Calculations on a random atom in gallium zinc oxide (amorphous, 1 Ga per 5 Zn) (non-defective) with r2SCAN ΔSCF (remark: not checked against measurements; a learned potential made the glass) yield a shift in O 1s core-electron binding energy (ΔCEBE) from the O average of the film without defects, maximum of 56 sites of 0.91 eV, a 1-sigma scatter of the oxygen 1s core-electron binding energy shift (ΔCEBE) across 56 sites of 0.31 eV, an O 1s XPS binding energy shift from the oxygen average of the defect-free film, mean of the 3 sites coordinated to 2 Ga and 1 Zn of 0.42 eV, an O 1s XPS binding energy shift from the oxygen average of the defect-free film, mean of the 6 sites coordinated to 1 Ga and 2 Zn of -0.10 eV, an O 1s XPS binding energy shift from the oxygen average of the defect-free film, mean of the 22 sites coordinated to 1 Ga and 3 Zn of 0.23 eV and a mean O 1s binding energy of the 24 sites bound to 4 Zn minus that of all O atoms in the defect-free film of -0.01 eV.
With r2SCAN ΔSCF, we obtain for an O vacancy complexed with Ge-site Y in quartz-type germanium dioxide (charge +1, atom: O with 1 Ge at 1.71 Å and 1 Y at 2.07 Å, 2.1 Å from the defect) (remark: such values missed their lab check) an O 1s core-level binding energy shift from the defect-free crystal of -1.09 eV, an initial-state term of ΔE_B(O 1s) (defective minus perfect crystal) of -0.94 eV and a final-state contribution to the O 1s core-level shift relative to the perfect crystal of -0.15 eV.
Calculations on Ta-site Zn in Aurivillius-phase strontium bismuth tantalate [Cmc21, orthorhombic] with DD-RSH-CAM (remark: a charge may not be stable; the carriers may be the host's own) yield a (3+/2+) level relative to the valence band maximum of 0.02 eV.
Calculations on cadmium selenide (CdSe) [F-43m, cubic] (stretched along [111], otherwise unconstrained) with r²SCAN yield a true tensile stress σ at ε = 15% of 8.48 GPa, a true tensile stress σ at ε = 16.4% of 8.64 GPa, a true tensile stress σ at ε = 17.5% of 8.64 GPa, a true tensile stress σ at ε = 18.1% of 8.37 GPa, a true tensile stress σ at ε = 18.8% of 8.10 GPa and a true tensile stress σ at ε = 20% of 7.28 GPa.